Compound	Space group	System	Theory	Remark	Magnetic moment [μB per atom]
YCo₃Ni₂	P6/mmm	up-up-down magnetic order	PBEsol+SOC	-	0.00
Gd₂CuO₄	I4/mmm	-1.6% [100] uniaxial strain	r²SCAN	-	2.01
Ba₂Fe₂O₅	P4/mmm	-	PBEsol	not the ground state	0.78
TiAlO₃	R3̄	-	mBEEF	-	0.20
Co₂O₃	Ia3̄	lattice fixed to that of Mn₂O₃	r²SCAN	-	0.62
Ce₂FeGe₄	Amm2	+2% strain along [100], no Poisson relaxation	r²SCAN	-	0.31
Cr₄Cu₂CN	Pmm2	+1.5% [001] uniaxial strain	MS1	doubtful	0.56
Na2CuF4	P21/c	+1.2% biaxial strain in the (010) plane	HSE06	-	0.14